compound; theory; remark; reaction energy (electronic) [eV]; reaction free energy at 200 °C with each gas at 1 bar [eV]; reaction free energy at 300 °C with each gas at 1 bar [eV]; reaction free energy at 400 °C with each gas at 1 bar [eV]
reaction 1/2 [RuCl4]2(g) + 4 HI(g) → Ru(s) + 2 I2(g) + 4 HCl(g); RPBE//rev-vdW-DF2; this method missed its lab check, putting depositions too far uphill; -1.45; -2.25; -2.42; -2.60